{"formula": "elementary step CH3CH2I* → CH3CHI* + H* on I-covered Ru(0001) with 4.9 preadsorbed I atoms per nm²", "case": "slab area 1.02 × 10⁻¹⁴ cm² per cell", "xc": "harmonic transition-state theory on r2SCAN+rVV10//rev-vdW-DF2", "remark": "the same calculation in rev-vdW-DF2 missed its lab check on clean surfaces' barriers", "log10 of the forward rate constant in s⁻¹ at 200 °C": 3.1, "log10 of the forward rate constant in s⁻¹ at 300 °C": 4.7, "log10 of the forward rate constant in s⁻¹ at 400 °C": 5.9, "log10 of the site-normalized backward rate constant in s⁻¹ at unit coverages, 300 °C": 7.3}
{"formula": "ferroelectric orthorhombic hafnium oxide", "case": "Sc–C complex (Sc_Hf–C_O), charge 0, spin 1/2, on the O site with 3 Hf at a mean 2.10 Å, about C1 symmetry, nucleus: Hf with 6 O at 2.08 to 2.31 Å and 1 C at 2.35 Å, 2.35 Å from the atom with the most spin", "xc": "DD-PBE0 on HSE06 geometries", "remark": "this charge is never the stable one; the electron may be partly the host's own", "spin density integrated over the atom's Voronoi cell [electrons]": 0.059}
{"formula": "Si etch reaction in which HF2⁻(aq) accompanied by NH4⁺(aq) cleaves the Si-Si bond of the model cluster SiH(SiH3)(OH)-SiH3", "case": "explicit solvation by 3 extra waters, 1 molar etchant in preassociated form, associative channel, distinct from the lowest channel identified", "xc": "ωB97M-V/SMD//B3LYP-D4", "remark": "this method missed its lab check", "free energy of activation ΔG_act (25 °C, max. rise from reactants or any prior minimum) [kJ mol⁻¹]": 77.7}
{"formula": "ordered Hf0.5Zr0.5O2", "sg": "Pc", "case": "O–W complex (O_i–W_Hf), polar orthorhombic phase, Hf and Zr in alternate (001) planes, charge +1, spin 1/2, about C1 symmetry, nucleus: W with 7 O at 1.91 to 2.10 Å, part of the defect, 1.95 Å from the atom with the most spin", "xc": "PBEsol on HSE06 geometries", "remark": "this charge is never the stable one", "spin density integrated over the atom's Voronoi cell [electrons]": -0.021}
{"formula": "clean MgO(100)", "case": "ordered monolayer of the carboxylic acid C13H26O2 (R-COOH → RCOO* + H*, R = dodecyl, H* on a surface anion), coverage 4.55 molecules nm⁻², 2 per surface cell", "xc": "rev-vdW-DF2", "remark": "this kind of calculation missed its lab check; such tilts were far too large", "mean θ_tilt (tail axis to surface normal) [degrees]": 36.5}
{"formula": "interstitially incorporated H close to where an amorphous Al2O3 film meets bixbyite-phase In2O3(001)", "case": "2.1 Å inside c-In2O3 (bixbyite) from interface #1, 1 O neighbours at charge +1, 1 In neighbours at charge -1", "xc": "r²SCAN", "remark": "one site in one model; shallow levels aren't counted; its depth differs with its charge", "thermodynamically stable charge state for all Fermi levels in the gap of bixbyite In2O3 [e]": 1}
{"formula": "acac(ads) + H2O2(ads) → Hacac(ads) + OOH(ads) on Cu(111)", "case": "Hacac: acetylacetone (enol), acac: acetylacetonate", "xc": "RPBE//rev-vdW-DF2", "remark": "not checked against measurements", "reaction energy for separately adsorbed reactants and products [eV]": -0.18}
{"formula": "tungsten carbide", "sg": "P-6m2", "case": "WC-type crystal, [-1-123] shear loading on (11-22), cell otherwise free to relax", "xc": "r²SCAN", "remark": "this method missed its lab check", "ideal shear strength (first maximum of the true stress) [GPa]": 78.0, "ideal-strength-to-shear-modulus ratio": 0.235}
{"formula": "Ti(CH2)Cl3 adsorbed on Si/Ti-terminated Ti5Si3(0001)", "xc": "rev-vdW-DF2", "remark": "the program warned about an electronic state", "q_Bader(ads) [e]": -1.56, "ΔΦ upon adsorption (1 adsorbate per 1.44 nm²) [eV]": 0.09, "maximum harmonic vibrational wavenumber of the adsorbate [1/cm]": 2862}
{"formula": "gaseous NbF5", "case": "name: niobium pentafluoride", "xc": "G0W0@ωB97X-D3(BJ)//ωB97X-D3(BJ)", "remark": "not checked against measurements", "binding energy of the occupied level numbered 7 from the HOMO, degenerate sets counted once [eV]": 36.2, "binding energy of the occupied level numbered 8 from the HOMO, degenerate sets counted once [eV]": 37.0, "binding energy of the occupied level numbered 9 from the HOMO, degenerate sets counted once [eV]": 37.7}
{"formula": "monoclinic zirconia", "sg": "P21/c", "case": "S on the O site, charge +3, spin 1/2, on the O site with 3 Zr at a mean 2.09 Å, about C1 symmetry, nucleus: Zr with 7 O at 2.02 to 2.38 Å, 3.46 Å from the atom with the most spin", "xc": "DD-PBE0 on HSE06 geometries", "remark": "this charge is never the stable one; the isotropic part lacks core polarization", "⁹¹Zr anisotropic hyperfine coupling constant b (A∥ = a + 2b) [MHz]": -1.81}
{"formula": "MoOCl3 + Zn(C2H5)2 → MoO(C2H5)Cl2 + Zn(C2H5)Cl (gas-phase ligand exchange)", "xc": "transition-state theory with Eckart tunneling on r2SCAN-D4//ωB97X-D3(BJ)", "remark": "not checked against measurements; a lower saddle may exist; overstated, as the saddle lies below the reactants", "log₁₀[k∞(100 °C)/(cm³ molec⁻¹ s⁻¹)]": -14.1, "log₁₀[k∞(200 °C)/(cm³ molec⁻¹ s⁻¹)]": -14.6, "log₁₀[k∞(300 °C)/(cm³ molec⁻¹ s⁻¹)]": -14.9, "log₁₀[k∞(400 °C)/(cm³ molec⁻¹ s⁻¹)]": -15.1}
{"formula": "aluminum nitride", "case": "Ti–S complex (Ti_Al–S_N), charge 0, spin 1, about C3v symmetry, nucleus: Al with 4 N at 1.86 to 1.94 Å, 2.72 Å from the atom with the most spin, mean of 3 alike", "xc": "HSE", "remark": "the isotropic part lacks core polarization", "isotropic ²⁷Al HFCC [MHz]": 1.75, "²⁷Al dipolar hyperfine coupling b (A∥ = a_iso + 2b) [MHz]": 0.64}
{"formula": "splitting of surface-bound N2H4 into 2 surface-bound NH2 fragments on the (110) face of molybdenum already carrying 12.5 CO per square nanometer", "case": "slab area 1.12 × 10⁻¹⁴ cm² per cell", "xc": "rev-vdW-DF2", "remark": "this method missed its lab check on clean surfaces' barriers; any barrier to entering the layer is left out", "ETS relative to the gas-phase reactant [eV]": -0.34}
{"formula": "titanium nitride", "sg": "Fm-3m", "case": "boron atoms randomly occupying nitrogen lattice sites, 24% of N sites, equivalent to 12.0 per 100 total lattice sites", "xc": "GGA-PBEsol", "r.m.s. atomic displacement √⟨u²⟩ relative to the lattice sites [Å]": 0.04, "largest principal lattice strain in any cell vs. the perfect crystal at the same volume (±2 points) [%]": 0.1}
{"formula": "molybdenum monocarbide", "sg": "P-6m2", "case": "fluorine trapped by the carbon vacancy", "xc": "r²SCAN", "remark": "not checked against measurements", "log₁₀(N_vac/N_host) for a trapped F fraction of 0.5 at T = 100 °C": -65.9, "log₁₀(N_vac/N_host) for a trapped F fraction of 0.5 at T = 400 °C": -36.5, "log₁₀(N_vac/N_host) for a trapped F fraction of 0.5 at T = 800 °C": -22.8}